{"formula": "Cd₄S₃Se", "sg": "R3m, rhombohedral", "xc": "HSE06 hybrid DFT", "enthalpy of formation [eV per atom]": -0.76}
{"formula": "alpha-tantalum", "xc": "r2SCAN meta-GGA", "enthalpy of formation [eV per atom]": 0.00}
{"formula": "hcp Zn", "sg": "P63/mmc", "xc": "vdW-DF-cx", "enthalpy of formation [eV per atom]": 0.00}
{"formula": "YIr3B2", "sg": "P6/mmm", "xc": "r2SCAN meta-GGA", "enthalpy of formation [eV per atom]": -0.76}